Calculated properties

1. Pb3 Rh1 Sr1 (I4mm): PBEsol enthalpy of formation -0.3 eV atom⁻¹
2. Cr2NbN3 (P-6m2): HSE06 calculated band gap 0.4 eV
3. Ac1 H2 (Fm-3m): linear response in PBEsol total EPC strength 0.21
4. Te2 Tl1 Y1 (R-3m): HSE06 calculated min. direct gap 1.91 eV, calculated E_gap with SO coupling 0.88 eV
5. Ag1 Li1 S3 Sn1 (Cc): r2SCAN+rVV10 net magnetization 0.0 Bohr magnetons per atom
6. B2 O8 P1 V1 (P-4): r2SCAN enthalpy of formation -2.5 eV atom⁻¹
7. S1 Se1 Ti1 (P-3m1): isotropic Eliashberg theory in PBEsol Tc (isotropic Migdal–Eliashberg) 0.7 K
8. K2 O3 Sn2 (R32): PBEsol enthalpy of formation -1.5 eV atom⁻¹
9. SrGa2Se4 (I422): r2SCAN average volume per atom 27 Å^3/atom
10. Ge3 Ni1 P4 (I-42m): HSE06 calculated band gap 0.3 eV
11. Cs2Zn2Te5 (C2/m): r2SCAN+rVV10 crystallographic density Dx 5.34 g/cm3, decomposition energy (negative if stable) -2 meV per atom, cohesive energy 2.70 eV atom⁻¹
12. La3Ga (Pm-3m): anisotropic Eliashberg theory in r2SCAN anisotropic Eliashberg Tc (r2SCAN) 16.1 K [experiment: superconducting temperature = 5.84 K (Cu3Au type)]
13. Ca1 N6 (Fddd): HSE06 clamped-ion dielectric permittivity ε(∞) 2.89, lowest Γ-point optical vibrational wavenumber 75 1/cm, highest Γ-point phonon frequency including LO–TO splitting 2312 1/cm
14. O4 Rh1 V1 (Cc): r2SCAN enthalpy of formation -1.8 eV atom⁻¹
15. Be2 H2 Zr1 (P-3m1): r2SCAN crystallographic density Dx 4.40 g/cm3, DOS at the Fermi level 0.031 per eV per atom
16. Ba1 Ce1 Cs2 O4 (C2/m): r2SCAN calculated band gap 2.4 eV
17. Cl2 Ge3 In2 Se2 (Cm): r2SCAN+rVV10 net magnetization 0.0 Bohr magnetons per atom
18. cubic double perovskite Ba2CaMoO6: r2SCAN+rVV10 crystallographic density Dx 5.76 g/cm3, decomposition energy (negative if stable) -49 meV per atom, cohesive energy 5.99 eV atom⁻¹
19. Eu1 O5 Sr1 Ti2 (P4/mmm): r2SCAN average volume per atom 13 Å^3/atom
20. B1 Ru3 U1 (Pm-3m): r2SCAN enthalpy of formation -0.4 eV atom⁻¹
21. Nd3 O7 Ta1 (C222_1): r2SCAN (remark: 4f moments left out) net magnetization 0.0 Bohr magnetons per atom
22. Cl3 Se1 Ta1 (Cmce): r2SCAN+rVV10 average volume per atom 26 Å^3/atom
23. TbScO3 (Pnma): r2SCAN crystallographic density Dx 6.80 g/cm3, decomposition energy (negative if stable) 4 meV per atom
24. PtInAl (P4/nmm): r2SCAN enthalpy of formation -0.8 eV atom⁻¹
25. TbPd2P2 (P-3m1): r2SCAN enthalpy of formation -1.0 eV atom⁻¹
26. RbAg3Nb4O12 (C2/m): r2SCAN crystallographic density Dx 5.39 g/cm3, decomposition energy (negative if stable) 12 meV per atom, cohesive energy 5.70 eV atom⁻¹
27. B3 Be2 O24 P7 (P2): r2SCAN, of the electrons alone, at long wavelengths n_max − n_min 0.011, refractive index 1.583
28. Pb6 Rh1 (P4/mmm): r2SCAN crystallographic density Dx 11.38 g/cm3, decomposition energy (negative if stable) 85 meV per atom, cohesive energy 3.18 eV atom⁻¹, DOS at the Fermi level 0.65 per eV per atom
29. Cu1 Hg2 Mg3 Sr3 (P-62m): r2SCAN (remark: metallic, and in good metals electrons carry most of the heat) average sound velocity vm 1.50 km s⁻¹, maximum speed of sound in any direction 3.24 km s⁻¹, minimum sound velocity over all directions 0.99 km s⁻¹, longitudinal acoustic impedance of the polycrystalline aggregate 15.7 MRayl, κ_min (Cahill, 300 K) 0.33 W/(m·K)
30. K3Au3Sb2 (R-3m): G0W0 with spin-orbit coupling calculated band gap 1.3 eV
31. F1 Ga1 S1 (P-6m2), gap: HSE06, wavelength: 589, thickness: 500: PBE with independent particles and HSE06's gap, where absorption reaches 1 per μm photon energy at α = 1 × 10⁴ cm⁻¹ 1.79 eV
32. Ho2Ge2O7 (Fd-3m): r2SCAN enthalpy of formation -2.9 eV atom⁻¹